Formula	Space group	Case	Functional	Remark	Formation enthalpy [eV]
VTaSe4	No. 187	neutral vanadium on the Ta site, biaxially strained by -0.8% in the (0001) plane, supercell of 24 atoms, pure-element chemical potentials	PBE+D3(BJ)	-	0.3
ZrPtSi	No. 216	neutral interstitial Li, 24-site supercell, all Δμ = 0 relative to the elemental phases	PBEsol	-	0.6
Ta2NbWAl12	Pmmm	neutral Al vacancy (site 6 of 6), 32-atom cell, from the pure elements	PBEsol	-	2.1
TaNbW5Mo	No. 160	neutral W on the Ta site, 32-site supercell, all Δμ = 0 relative to the elemental phases	r2SCAN	-	0.2
Pd2Si	No. 62	neutral Pd on the Si site, 24-atom host supercell, Pd-rich regime	r2SCAN	-	0.3
Hf2SSe2Te	No. 156	neutral Hf vacancy (next to 3 Se and 3 Te), 24-site supercell, all Δμ = 0 relative to the elemental phases	LDA	doubtful: it includes the strain energy of another functional's geometry	4.7
SnGeSi	No. 156	neutral Si vacancy (next to 3 Si and 1 Sn), 24-site supercell, all Δμ = 0 relative to the elemental phases	PBEsol	-	1.3
Zr3TiN4	No. 221	neutral N vacancy (next to 2 Ti and 4 Zr), 32-site supercell, all Δμ = 0 relative to the elemental phases	PBEsol	-	3.2
BaPtSi3	No. 107	neutral Si vacancy (5-fold site), 25-site supercell, all Δμ = 0 relative to the elemental phases	PET-OMat-S (machine-learned potential)	-	1.3
Al3PAs2	No. 119	neutral Al vacancy (next to 4 As), 30-site supercell, all Δμ = 0 relative to the elemental phases	LDA	doubtful: it includes the strain energy of another functional's geometry	4.6
Li7Mg	No. 187	neutral interstitial H, 48-atom host supercell, Mg-rich regime	PBEsol	-	-0.5
Cd2SeTe	No. 156	neutral Te vacancy, 36-site supercell, all Δμ = 0 relative to the elemental phases	PBE	-	2.1
β-Ge3N4	-	neutral N vacancy (site 1 of 2), 28-atom host supercell, N-rich regime	PBEsol	doubtful	2.6
HfTeS2	No. 11	neutral Hf vacancy, 32-site supercell, all Δμ = 0 relative to the elemental phases	PBE+D3(BJ)	-	6.3
LiFeP	P4/nmm	neutral P vacancy, 24-atom cell, from the pure elements	PBEsol	-	4.2
Pb3Se2Te	No. 71	neutral Te vacancy, 30-site supercell, all Δμ = 0 relative to the elemental phases	PET-OMAD-S (machine-learned potential)	-	1.8
cubic Ti2C	-	neutral Ti vacancy, 24-atom host supercell, C-rich regime	r2SCAN	-	3.8
TiVRuC	No. 164	neutral C vacancy (next to 6 V), 32-site supercell, all Δμ = 0 relative to the elemental phases	PBEsol	-	2.1
Ga2AlAs3	P3m1	neutral Ga-on-Al antisite, 24-atom cell, from the pure elements	vdW-DF	doubtful: it includes the strain energy of another functional's geometry	0.6
NbVMo2S8	No. 187	neutral Nb on the Mo site, 36-site supercell, all Δμ = 0 relative to the elemental phases	SevenNet-0 (machine-learned potential)	doubtful: it includes the strain energy of another functional's geometry	-0.3
MgZn2O3	No. 156	neutral O vacancy (site 4 of 6), 36-site supercell, all Δμ = 0 relative to the elemental phases	PBEsol	-	3.8
Hf3Zr2N5	No. 12	neutral N vacancy (next to 3 Hf and 3 Zr), 30-site supercell, all Δμ = 0 relative to the elemental phases	PBE	-	3.2
HfSeTe	No. 156	neutral Hf vacancy, 27-site supercell, all Δμ = 0 relative to the elemental phases	MACE-MPA-0 (machine-learned potential)	doubtful: it includes the strain energy of another functional's geometry	4.5
Hf9Zr	No. 187	neutral Zr vacancy, 40-atom host supercell, Zr-rich regime	PET-OMat-S (machine-learned potential)	-	2.2
Zr4Al2CN	No. 164	neutral C on the N site, 32-site supercell, all Δμ = 0 relative to the elemental phases	LDA	doubtful: it includes the strain energy of another functional's geometry	2.3
orthorhombic LiGaS2	-	neutral Li on the S site (site 1 of 2), 32-site supercell, all Δμ = 0 relative to the elemental phases	LDA	doubtful: it includes the strain energy of another functional's geometry	2.4
rutile TiO2	No. 136	neutral O vacancy, 24-atom host supercell, O-rich regime	r2SCAN	doubtful: it includes the strain energy of another functional's geometry	5.4
FeCoPd	No. 107	neutral Fe on the Pd site, 27-site supercell, all Δμ = 0 relative to the elemental phases	MACE-MPA-0 (machine-learned potential)	doubtful: it relaxed to a cell whose proportions differ from the given one's by over 8%	0.3
MgCd2O3	No. 164	neutral Cd vacancy, 24-site supercell, all Δμ = 0 relative to the elemental phases	revTPSS	doubtful: it includes the strain energy of another functional's geometry	4.4
Sc2SeTe2	P-6m2	neutral Se-on-Te antisite, 35-atom cell, from the pure elements	LDA	doubtful: it includes the strain energy of another functional's geometry	-0.3
NbW3S5Se3	No. 8	neutral Se on the S site (site 2 of 5), 24-site supercell, all Δμ = 0 relative to the elemental phases	PBE+D3(BJ)	-	0.6
Nb2W2S3Se5	No. 156	neutral S vacancy (site 3 of 3), 36-site supercell, all Δμ = 0 relative to the elemental phases	PBE+D3(BJ)	-	3.2